First-principles data

amorphous In-Zn mixed oxide with a molar In-to-Zn ratio of 2:1, O atom (bonded to 4 In; 3.15 Å from the defect) at an O vacancy holding two H (charge +2; as one H on metal and a hydroxyl; the missing O was bonded to 1 In and 2 Zn; nearest metals Zn at 1.7 Å, In at 2.1 Å, Zn at 2.5 Å, In at 3.4 Å and In at 3.5 Å) | HSE06 on r2SCAN geometries (remark: such values missed their lab check; a learned potential made the glass) | ¹⁷O quadrupole coupling constant (C_Q) -2.70 MHz
amorphous In-Ga-Zn oxide (In:Ga:Zn = 1:4:1), O atom (bonded to 3 Ga and 1 Zn; to 2 Ga and 1 Zn without the defect; 3.33 Å from the defect) at an O vacancy holding one H (charge +1; as H on metal; the missing O was bonded to 1 In, 1 Ga and 1 Zn; nearest metals Ga at 1.9 Å, In at 2.2 Å, Zn at 2.2 Å, Ga at 3.4 Å and Ga at 3.6 Å) | HSE06 on r2SCAN geometries (remark: such values missed their lab check; a learned potential made the glass) | ¹⁷O quadrupole coupling constant (C_Q) -2.90 MHz
amorphous In-Ga-Zn oxide (In:Ga:Zn = 1:1:4), O atom (bonded to 1 In and 3 Zn; 3.77 Å from the defect) at an O vacancy holding one H (charge +1; as H on metal; the missing O was bonded to 2 In and 2 Zn; nearest metals In at 1.9 Å, Zn at 2.0 Å, Zn at 2.2 Å, In at 3.0 Å and Ga at 3.0 Å) | LAK on r2SCAN geometries (remark: such values missed their lab check; a learned potential made the glass) | ¹⁷O quadrupole coupling constant (C_Q) 2.65 MHz
a-InGaZnO (In:Ga:Zn = 3:2:1), O atom (bonded to 1 In, 1 Ga and 1 Zn at 1.83 to 2.13 Å), pristine structure from quench run 3 | LAK on r2SCAN geometries (remark: such values missed their lab check; a learned potential made the glass) | ¹⁷O quadrupole coupling constant (C_Q) 4.77 MHz
a-InGaZnO (In:Ga:Zn = 1:1:2), O atom (bonded to 4 Zn; 2.91 Å from the defect) at an O vacancy holding two H (charge +2; as one H on metal and a hydroxyl; the missing O was bonded to 1 In, 1 Ga and 2 Zn; nearest metals Zn at 2.0 Å, Zn at 2.0 Å, In at 2.2 Å, Ga at 2.4 Å and Zn at 3.4 Å) | LAK on r2SCAN geometries (remark: such values missed their lab check; a learned potential made the glass) | ¹⁷O quadrupole coupling constant (C_Q) 2.74 MHz
amorphous In-Ga mixed oxide with a molar In-to-Ga ratio of 2:1, O atom (bonded to 3 In at 2.00 to 2.13 Å), pristine structure from quench run 7 | r2SCAN with semicore states (remark: such values missed their lab check; a learned potential made the glass) | ¹⁷O quadrupole coupling constant (C_Q) 4.73 MHz
amorphous Ga-Zn mixed oxide with a molar Ga-to-Zn ratio of 2:1, O atom (bonded to 3 Ga; 3.63 Å from the defect) at interstitial H (charge -1; as H on metal; nearest metals Ga at 1.5 Å, Zn at 2.4 Å, Ga at 2.5 Å, Ga at 2.9 Å and Ga at 3.3 Å) | r²SCAN (remark: such values missed their lab check; a learned potential made the glass; usually not the lowest form at this charge) | ¹⁷O quadrupole coupling constant (C_Q) 5.10 MHz | asymmetry parameter of the nuclear quadrupole interaction 0.66
amorphous In-Ga mixed oxide with a molar In-to-Ga ratio of 1:1, O atom (bonded to 3 In; 3.11 Å from the defect) at an O vacancy holding one H (charge +1; as H on metal; the missing O was bonded to 2 In and 2 Ga; nearest metals Ga at 2.1 Å, In at 2.2 Å, Ga at 2.4 Å, In at 2.9 Å and In at 3.4 Å) | HSE06 on r2SCAN geometries (remark: such values missed their lab check; a learned potential made the glass; the structure isn't a minimum in HSE06) | ¹⁷O quadrupole coupling constant (C_Q) 4.59 MHz
amorphous In-Zn oxide (In:Zn = 1:1), O atom (bonded to 2 In and 2 Zn at 1.97 to 2.24 Å), defect-free, quenched sample 7 | LAK on r2SCAN geometries (remark: such values missed their lab check; a learned potential made the glass) | ¹⁷O quadrupole coupling constant (C_Q) -1.96 MHz
a-InGaZnO (In:Ga:Zn = 2:3:1), O atom (bonded to 3 In at 2.05 to 2.11 Å), pristine structure from quench run 7 | LAK on r2SCAN geometries (remark: such values missed their lab check; a learned potential made the glass) | ¹⁷O quadrupole coupling constant (C_Q) 3.78 MHz
amorphous In-Ga-Zn oxide (In:Ga:Zn = 1:3:6), O atom (bonded to 1 Ga and 3 Zn; 3.28 Å from the defect) at an O vacancy holding one H (charge -1; as H on metal; the missing O was bonded to 2 Ga and 2 Zn; nearest metals Zn at 1.8 Å, Zn at 2.2 Å, Ga at 2.7 Å, Ga at 3.1 Å and Ga at 3.4 Å) | HSE06 on r2SCAN geometries (remark: such values missed their lab check; a learned potential made the glass; it may ionize in a larger cell; metals trap two of the electrons, and in HSE06 such forms are almost never as stable as charge +1) | ¹⁷O quadrupole coupling constant (C_Q) 3.56 MHz
amorphous Ga-Zn mixed oxide with a molar Ga-to-Zn ratio of 1:1, O atom (bonded to 2 Ga and 2 Zn; 3.63 Å from the defect) at interstitial H (charge -1; as H on metal; nearest metals Zn at 1.7 Å, Zn at 1.7 Å, Ga at 2.6 Å, Ga at 3.0 Å and Zn at 3.4 Å) | r²SCAN (remark: such values missed their lab check; a learned potential made the glass; the structure isn't a minimum in HSE06; usually not the lowest form at this charge) | ¹⁷O quadrupole coupling constant (C_Q) -3.39 MHz | asymmetry parameter of the nuclear quadrupole interaction 0.39
amorphous Ga-Zn oxide (Ga:Zn = 1:2), O atom (bonded to 2 Ga and 1 Zn; 3.42 Å from the defect) at an O vacancy (charge +2; the missing O was bonded to 3 Zn; nearest metals Zn at 1.8 Å, Zn at 1.9 Å, Ga at 3.0 Å, Ga at 3.1 Å and Ga at 3.2 Å) | LAK on r2SCAN geometries (remark: such values missed their lab check; a learned potential made the glass; includes a lasting rearrangement of the glass) | ¹⁷O quadrupole coupling constant (C_Q) 4.78 MHz
a-InGaZnO (In:Ga:Zn = 1:2:1), O atom (bonded to 1 In, 1 Ga and 1 Zn at 1.80 to 2.10 Å), pristine structure from quench run 5 | LAK on r2SCAN geometries (remark: such values missed their lab check; a learned potential made the glass) | ¹⁷O quadrupole coupling constant (C_Q) 4.30 MHz
a-InGaZnO (In:Ga:Zn = 5:1:3), O atom (bonded to 2 In and 1 Ga; 3.22 Å from the defect) at an O vacancy holding one H (charge +1; as H on metal; the missing O was bonded to 4 In; nearest metals In at 2.0 Å, In at 2.0 Å, In at 2.3 Å, In at 3.6 Å and In at 3.6 Å) | HSE06 on r2SCAN geometries (remark: such values missed their lab check; a learned potential made the glass) | ¹⁷O quadrupole coupling constant (C_Q) 4.88 MHz
amorphous Ga-Zn mixed oxide with a molar Ga-to-Zn ratio of 5:1, O atom (bonded to 3 Ga at 1.84 to 1.95 Å), pristine structure from quench run 3 | r2SCAN with semicore states (remark: such values missed their lab check; a learned potential made the glass) | ¹⁷O quadrupole coupling constant (C_Q) 6.15 MHz